Simulation summary

formula  case  functional  remark  change in standard Gibbs free energy at 25 °C [kJ mol⁻¹]
aqueous conversion of [Ru(C5H8NO2)(H2O)4]²⁺ (octahedral, doublet, ligand bound by 1 amine N and 1 carboxyl O) to [Ru(C5H9NO2)(OH)(H2O)4]²⁺ (octahedral, doublet, ligand bound by 1 carboxyl O, protonated at amine N)  balanced by liquid water; ligand, in any protonation state: L-prolinate  PBE0-D3(BJ)/SMD//B3LYP-D4 with no outer waters  not checked against measurements  16.4